formula & symmetry & system & functional & remark & result & experimental value \\
\hline
Ca2AuAs & Fm-3m & - & r2SCAN & - & calculated min. direct gap 0.548 eV & - \\
MgZn5S3Se3 & P3m1 & - & PBEsol & - & calculated min. direct gap 1.422 eV & - \\
Hf2PtSe6 & R-3 & - & DD-r2SCANH & - & calculated min. direct gap 1.755 eV & - \\
HgAl₂Se₂ & R-3m, rhombohedral & same cell size and shape as HgGa₂Se₂ & HSE06 & - & calculated min. direct gap 2.365 eV & - \\
orthorhombic CaGeO₃ perovskite & - & -2.25% isotropic strain within the (100) plane & GW (G₀W₀@HSE06) & - & calculated min. direct gap 5.548 eV & - \\
GaBP₂ & R3m, rhombohedral & +1.5% isotropic strain within the (10-10) plane & LDA & doubtful: the gap is so narrow that the bands may be crossed or inverted & calculated min. direct gap 1.188 eV & - \\
NaAgAl₂S₄ & I-4, tetragonal & - & r2SCAN+D3(BJ) & - & calculated min. direct gap 3.252 eV & - \\
In₂AlAs₂Sb & Cm, monoclinic & - & PBEsol & doubtful: the gap is so narrow that the bands may be crossed or inverted & calculated min. direct gap 0.033 eV & - \\
TlInCd₂F₄Cl₂ & I4mm, tetragonal & at 2 GPa & evGW0@PBEsol & - & calculated min. direct gap 4.449 eV & - \\
ordered In₀.₅Ga₀.₅P₀.₂₅Sb₀.₇₅ & Cm, monoclinic & at 6 GPa & B1WC & - & calculated min. direct gap 1.180 eV & - \\
ordered ZnSe₀.₅Te₀.₅ & I-42d, tetragonal & - & PBEsol+D3 & - & calculated min. direct gap 1.312 eV & ZnSe0.5Te0.5 (alloy, F-43m): band gap = 2.3 eV \\
AgHg₂GaSe₂S₂ & Cm, monoclinic & same cell size and shape as AgHg₂InSe₂S₂ & HSE06 & - & calculated min. direct gap 0.583 eV & - \\
ordered BaMgSe₀.₅S₁.₅ & Pmm2, orthorhombic & under uniaxial strain of +2% in the [001] direction, other dimensions fixed & DD-r2SCANH & - & calculated min. direct gap 3.783 eV & - \\
TlGaAlP₃ & P3m1, trigonal & same cell size and shape as InGaAlP₃ & PBEsol & - & calculated min. direct gap 0.588 eV & - \\
AlN & - & -2.25% isotropic strain within the (11-20) plane & PBE0 & - & calculated min. direct gap 6.503 eV & unstrained AlN (wurtzite, P63mc): band gap = 6.2 eV (300 K, direct) \\
HgB2C8N8 & P-3m1 & -1.5% biaxial strain in the (0001) plane & PBEsol0 & - & calculated min. direct gap 7.123 eV & - \\
NaGeP & R3m, rhombohedral & - & PBEsol & - & calculated min. direct gap 1.558 eV & - \\
ordered LiMg₀.₅Hg₀.₅Bi & P-4m2, tetragonal & - & LC-ωPBE & - & calculated min. direct gap 3.071 eV & - \\
BiSbIn₂O₆ & Pmn2₁, orthorhombic & [001] axis strained uniaxially by -1% & r2SCAN & - & calculated min. direct gap 2.546 eV & - \\
NaSe & P6₃/mmc, hexagonal & - & PBEsol & - & calculated min. direct gap 0.444 eV & - \\
GaPS₂Se₂ & P1, triclinic & same cell size and shape as AlPS₂Se₂ & HSE06 & - & calculated min. direct gap 3.365 eV & - \\
Ga4AlBN6 & R3 & +2% uniaxial strain along [0001] & PBEsol+D3(BJ) & - & calculated min. direct gap 2.514 eV & - \\
CsRb5Au2Br4 & C2/m & - & PBEsol & - & calculated min. direct gap 3.206 eV & - \\
cooperite (PtS) & - & -2.4% biaxial (110) strain at constant perpendicular cell length & HSE06 & - & calculated min. direct gap 1.980 eV; E_strained − E_unstrained 26.13 meV per atom; mean in-plane normal stress in the tension-positive convention -9.906 GPa & unstrained PtS (P42/mmc): optical gap = 0.8 eV (300 K, direct) \\